Computed values

| formula | space group | theory | remark | energy of formation [eV per atom] |
|---|---|---|---|---|
| RbBa3 | P63/mmc | PET-MAD-S 1.6 (machine-learned potential) | - | 0.13 |
| Zn₂CdMgO₄ | Amm2 | r²SCAN | - | -1.80 |
| Sb₂Se₂S | Pnma | LDA | doubtful: it includes the strain energy of another functional's geometry | -0.25 |
| InAlLi₂Se₄ | I-4 | RPBE | - | -0.96 |